lead(II) titanate (Amm2), on the lattice of PbZrO3 / DFT-PBE / mean nearest-neighbour distance: 1.972 angstrom / Ti-site bond length averaged over the 6 nearest neighbours: 2.136 angstrom
NiFe2 (P-3m1), on the lattice of NiAl2 / DFT-PBEsol / mean nearest-neighbour distance: 2.578 angstrom / Fe-site bond length averaged over the 3 nearest neighbours: 2.578 angstrom
TiIr3O8 (P2/m), +3% uniaxial strain along [001], other dimensions held / DFT (LDA) / mean nearest-neighbour distance: 1.975 angstrom / shortest Ti–X distance (X in the first shell): 1.984 angstrom / longest Ti–X distance (X = first-shell neighbor): 1.985 angstrom
SrCaTi2O6 (Fm-3m), on the lattice of SrPbTi2O6 / DFT-PBE / mean nearest-neighbour distance: 2.142 angstrom / Ca-site bond length averaged over the 12 nearest neighbours: 2.797 angstrom
Sn3SiC4 (P-43m), +2.4% biaxial strain in the (001) plane, other dimensions held / DFT-PBE / mean nearest-neighbour distance: 2.067 angstrom / shortest Si–X distance (X in the first shell): 1.973 angstrom / longest Si–X distance (X = first-shell neighbor): 1.973 angstrom
ordered Sn0.5Si0.5O2 (C2), on the lattice of GeSiO4 / DFT-PBEsol / mean nearest-neighbour distance: 1.754 angstrom / Sn-site bond length averaged over the 4 nearest neighbours: 1.950 angstrom
TiSnS4 (Imma), +1.8% shear strain between [010] and [001] / DFT-PBEsol / mean nearest-neighbour distance: 2.454 angstrom / shortest Sn–X distance (X in the first shell): 2.543 angstrom / longest Sn–X distance (X = first-shell neighbor): 2.616 angstrom
LuScSi2O7 (C2), on the lattice of YLuSi2O7 / DFT-PBE / mean nearest-neighbour distance: 1.763 angstrom / Sc-site bond length averaged over the 6 nearest neighbours: 2.200 angstrom
PbBiFeTiO6 (Imm2), +3% biaxial strain in the (001) plane, other dimensions held / DFT-r2SCAN / mean nearest-neighbour distance: 1.996 angstrom / shortest Bi–X distance (X in the first shell): 2.278 angstrom / longest Bi–X distance (X = first-shell neighbor): 2.278 angstrom
GeSi3O8 (Immm), +3% biaxial strain in the (010) plane, other dimensions held / DFT-PBEsol / mean nearest-neighbour distance: 1.812 angstrom / shortest Si–X distance (X in the first shell): 1.784 angstrom / longest Si–X distance (X = first-shell neighbor): 1.940 angstrom
B4N3P (Cm), +1.5% biaxial strain in the (001) plane, other dimensions held / DFT-PBEsol / mean nearest-neighbour distance: 1.643 angstrom / shortest P–X distance (X in the first shell): 1.811 angstrom / longest P–X distance (X = first-shell neighbor): 1.876 angstrom
W3MoSi8 (C2/m), +3% biaxial strain in the (001) plane, other dimensions held / DFT-PBEsol / mean nearest-neighbour distance: 2.614 angstrom / shortest Mo–X distance (X in the first shell): 2.634 angstrom / longest Mo–X distance (X = first-shell neighbor): 2.680 angstrom